HISS predicts that the (100) tetragonal CaY₂Zn₂ surface (space group P4/mbm, No. 127) (12.3 Å slab) (remark: doubtful: it includes the strain energy of another functional's geometry) has a surface energy γ of 1.03 J m-2. HSE06 predicts that the (010) monoclinic Nb₄W₃ surface (space group Cm, No. 8) (4.8 Å slab) (remark: doubtful: it includes the strain energy of another functional's geometry) has a surface energy γ of 3.27 J m-2. HSE06 predicts that the (112̄0) hexagonal Co₅Cu surface (space group P6̄m2, No. 187) (6.2 Å slab) (remark: doubtful: it includes the strain energy of another functional's geometry) has a surface energy γ of 1.52 J m-2. r2SCAN predicts that the (112̄0) trigonal Pt₄Cu₃Al₃ surface (space group P3m1, No. 156) (6.2 Å slab) has a surface energy γ of 1.48 J m-2. r2SCAN+rVV10 gives the (100) monoclinic AgMnO₂ surface (space group C2/m, No. 12) (10.7 Å slab) (remark: not the ground state; doubtful: it includes the strain energy of another functional's geometry) a surface energy γ of 0.63 J m-2. r2SCAN gives the (001) monoclinic La₂GaN₃ surface (space group C2/c, No. 15) (17.8 Å slab) a surface energy γ of 1.37 J m-2. r2SCAN+SOC predicts that the (110) surface of La3Cu (space group P4/mmm) (7.7 Å film) has a surface energy γ of 0.77 J m-2. PET-OMat-S+D3(BJ) (machine-learned potential) predicts that a (010)-oriented surface of orthorhombic cadmium(II) telluride (CdTe) (space group Pbca, No. 61) (9.2 Å slab) has a surface energy γ of 0.26 J m-2. MACE-MPA-0 (machine-learned potential) predicts that a (001)-oriented surface of monoclinic barium bismuth oxyborate (BaBiBO₄) (space group C2/m, No. 12) (12.8 Å slab) has a surface energy γ of 0.21 J m-2. AM05 gives the (101) tetragonal W₂Co surface (space group I4/mcm, No. 140) (3.7 Å slab) (remark: doubtful: it includes the strain energy of another functional's geometry) a surface energy γ of 3.85 J m-2. PET-OMAD-S (machine-learned potential) predicts that the (112̄0) rhombohedral Sc₂PBi surface (space group R3̄m, No. 166) (9.5 Å slab) has a surface energy γ of 1.24 J m-2. PET-OMAD-S (machine-learned potential) predicts that a (100)-oriented surface of tetragonal indium monobismuthide (InBi) (space group I4/m, No. 87) (12.0 Å slab) has a surface energy γ of 0.32 J m-2. HSE06 gives the (100) tetragonal MgBeSn₂As₄ surface (space group I4̄, No. 82) (11.6 Å slab) a surface energy γ of 0.78 J m-2. HISS predicts that a (100)-oriented surface of orthorhombic gallium(II) oxide (GaO) (space group Immm, No. 71) (9.8 Å slab) (remark: doubtful: it includes the strain energy of another functional's geometry) has a surface energy γ of 1.14 J m-2. HSE06 gives the (001) monoclinic Ti₂NbPd₈ surface (space group C2/m, No. 12) (12.0 Å slab) (remark: doubtful: it includes the strain energy of another functional's geometry) a surface energy γ of 1.84 J m-2. r2SCAN+rVV10 predicts that the (101̄0) hexagonal YNiIn surface (space group P6̄2m, No. 189) (6.4 Å slab) has a surface energy γ of 1.69 J m-2.